First-principles data

Task: estimate the PBE result for hexagonal BeLa2P2Te (P-6m2, hexagonal).
Answer: lowest optical phonon frequency at Γ (imaginary shown as negative) 33.05 cm^-1 and mean electronic dielectric constant ε∞ 7.878

Task: estimate the MACE-MPA-0 (machine-learned potential) result for monoclinic B2Al2N3P (Pm, monoclinic).
Answer: lowest optical phonon frequency at Γ (imaginary shown as negative) 186.6 cm^-1

Task: estimate the PET-OMat-S (machine-learned potential) result for D019 Ti3Ga (P6_3/mmc, hexagonal) (+1.5% biaxial strain in the (0001) plane, other dimensions held).
Answer: lowest optical phonon frequency at Γ (imaginary shown as negative) 77.26 cm^-1

Task: estimate the PBE result for zinc-blende AlP (F-43m, cubic) (+1.6% biaxial strain in the (110) plane, other dimensions held).
Answer: lowest optical phonon frequency at Γ (imaginary shown as negative) 406.9 cm^-1, mean electronic dielectric constant ε∞ 8.222 and orientationally averaged refractive index in the long-wavelength limit 2.867
Experimentally, unstrained AlP (F-43m) has an electronic permittivity of 7.5 (300 K). Experimentally, unstrained AlP (zincblende, F-43m) has a refractive index of 3 (at 500 nm).

Q: What does PET-OMat-S (machine-learned potential) give for monoclinic Ta2W2Mo3 (C2/m, monoclinic)?
A: The lowest optical phonon frequency at Γ (imaginary shown as negative) is 86.98 cm^-1.

Q: What does PET-MAD-S 1.6 (machine-learned potential) give for trigonal InBNSb (P3m1, trigonal) (+2.4% biaxial strain in the (0001) plane)?
A: The lowest optical phonon frequency at Γ (imaginary shown as negative) is 70.76 cm^-1.

Task: estimate the EAM (force field) result for trigonal Al2Cu (P-3m1, trigonal) (+0.5% uniaxial strain along [1-100]) (remark: doubtful: it relaxed to a cell whose proportions differ from the given one's by over 8%).
Answer: lowest optical phonon frequency at Γ (imaginary shown as negative) 138.9 cm^-1

Q: What does MACE-MPA-0 (machine-learned potential) give for TiMo (Cmmm) (+1% uniaxial strain along [001])?
A: The lowest optical phonon frequency at Γ (imaginary shown as negative) is 167.6 cm^-1.

Q: What does Stillinger-Weber (force field) give for wurtzite CdS (+3% biaxial strain in the (0001) plane, other dimensions held)?
A: The lowest optical phonon frequency at Γ (imaginary shown as negative) is 93.86 cm^-1.

Q: What does PET-OMat-S (machine-learned potential) give for rhombohedral SiSn (R-3m, rhombohedral) (-1% biaxial strain in the (11-20) plane)?
A: The lowest optical phonon frequency at Γ (imaginary shown as negative) is 49.19 cm^-1.

Task: estimate the MACE-MPA-0 (machine-learned potential) result for YRh2Si2 (I4/mmm) (at 6 GPa).
Answer: lowest optical phonon frequency at Γ (imaginary shown as negative) 139.3 cm^-1

Q: What does CHGNet 0.3.0+D3(BJ) (machine-learned potential) give for orthorhombic BPS4 (I222, orthorhombic) (+1.2% biaxial strain in the (001) plane) (remark: doubtful: it relaxed to a cell whose proportions differ from the given one's by over 8%)?
A: The lowest optical phonon frequency at Γ (imaginary shown as negative) is -74.10 cm^-1.